Computed values

## monoclinic Se4SnTi in C2/m, no. 12, +2.4% biaxial strain parallel to (100)
DFT-LDA results
N(E) within ~0.2 eV of EF: 0.434 states/eV per atom
strain-induced change in total energy: 7.908 meV/atom
average in-plane stress (tensile positive): 2.336 GPa

## trigonal CuGa2Rh3 in P-3m1, no. 164
MN15-L results
N(E) within ~0.2 eV of EF: 0.457 states/eV per atom

## cubic Hf3NV in Pm-3m, no. 221, lattice fixed to that of Hf3TiN
r2SCAN+SOC results
N(E) within ~0.2 eV of EF: 0.768 states/eV per atom
largest local magnetic moment (spin contribution): 1.698 μB
max. abs. orbital moment on a single atom: 0.106 μB

## La2CdCuSi2 in P-6m2
vdW-DF-cx results
N(E) within ~0.2 eV of EF: 0.802 states/eV per atom

## orthorhombic NbSnTi2 in Ama2, no. 40, lattice fixed to that of Ti2VSn
AM05 results
remark: doubtful: the average over energy may be far from the value at the Fermi level itself, and can even change the other way
N(E) within ~0.2 eV of EF: 1.454 states/eV per atom

## Ti2GaN in R-3m, at 10 GPa
r2SCAN meta-GGA results
N(E) within ~0.2 eV of EF: 0.361 states/eV per atom
average vF: 3.857 10⁵ m/s

## tetragonal Cu2Ni in I4/mmm, no. 139, [110] axis strained uniaxially by -1.6%
DFT (PBEsol) results
N(E) within ~0.2 eV of EF: 0.662 states/eV per atom
average vF: 4.495 10⁵ m/s
strain-induced change in total energy: 0.782 meV/atom
uniaxial stress σ (positive in tension): -1.502 GPa

## trigonal ReS2Te2Zr in P3m1, no. 156
rVV10 results
N(E) within ~0.2 eV of EF: 0.670 states/eV per atom
arithmetic mean of the Voigt and Reuss shear moduli: 11.62 GPa
Hill-averaged Young's modulus: 31.96 GPa
second-order elastic constant C11: 88.06 GPa
second-order elastic constant C12: 67.95 GPa
second-order elastic constant C13: 16.64 GPa

## rhombohedral InLu2Se in R-3m, no. 166, lattice fixed to that of Sc2InSe
r2SCAN+SOC results
N(E) within ~0.2 eV of EF: 0.394 states/eV per atom
average vF: 5.714 10⁵ m/s

## trigonal AlAsGa3N3 in P3m1, no. 156
AM05 results
N(E) within ~0.2 eV of EF: 0.132 states/eV per atom

## ScTiPt4Al2 in P4/mmm, on the lattice of ScTiNi4Al2
BLYP results
N(E) within ~0.2 eV of EF: 0.572 states/eV per atom

## orthorhombic B2LaRhRu2 in Cmmm, no. 65, lattice fixed to that of YRu2RhB2
DFT (PBEsol) results
N(E) within ~0.2 eV of EF: 0.476 states/eV per atom
free-carrier plasma energy averaged over all directions: 4.295 eV
ρ0λ averaged over transport directions: 12.52 10⁻¹⁶ Ω m²